DFT results

crystal, case, functional, remark, initial-state chemical shift of the O 1s binding energy from its mean in the defect-free film [eV], "O 1s binding energy shift in the initial-state approximation, relative to the same atom without the defect [eV]"
amorphous phase of In-Ga-Zn-O with 1:1:2 cation stoichiometry, "O atom (bonded to 1 In and 3 Zn; 3.29 Å from the defect) at interstitial H (charge +1; as a hydroxyl; nearest metals In at 2.5 Å, In at 2.6 Å, Zn at 2.7 Å, In at 2.8 Å and Zn at 2.8 Å)", r2SCAN meta-GGA, "not checked against measurements; a learned potential made the glass; without the cell's charged background, about 0.2 eV higher per unit of positive charge; with the core hole its sign may differ", -0.01, 0.17